Calculated properties

| crystal | system | method | remark | result |
|---|---|---|---|---|
| InGaZnO4 quenched into the amorphous state at 270 K ps⁻¹ | Ga atom (bonded to 4 O at 1.77 to 1.92 Å), pristine structure from quench run 5 | r2SCAN with semicore states | such values missed their lab check; a learned potential made the glass | ⁷¹Ga quadrupolar coupling constant C_Q 30.3 MHz |
| a-Ga2O3 | Ga atom (bonded to 4 O; 2.38 Å from the defect) at an O vacancy holding one H (charge -1; as H on metal; the missing O was bonded to 4 Ga; nearest metals Ga at 1.2 Å, Ga at 1.5 Å, Ga at 3.2 Å, Ga at 3.4 Å and Ga at 3.4 Å) | r2SCAN | such values missed their lab check; a learned potential made the glass; metals trap two of the electrons, and in HSE06 such forms are almost never as stable as charge +1 | ⁷¹Ga quadrupolar coupling constant C_Q 18.5 MHz; η_Q 0.89 |
| amorphous oxide with a metal composition of In:Ga:Zn = 1:3:2 | Ga atom (neighbours O at 1.81, 1.83 and 1.88 Å; H at 1.56 Å; nearest metal Ga at 3.02 Å; 1.56 Å from the defect) at an O vacancy holding one H (charge +1; as H on metal; the missing O was bonded to 2 Ga and 1 Zn; nearest metals Ga at 1.7 Å, Zn at 1.9 Å, Ga at 2.1 Å, Ga at 2.9 Å and In at 3.5 Å) | LAK on r2SCAN geometries | such values missed their lab check; a learned potential made the glass | ⁷¹Ga quadrupolar coupling constant C_Q -15.0 MHz; η_Q 0.71 |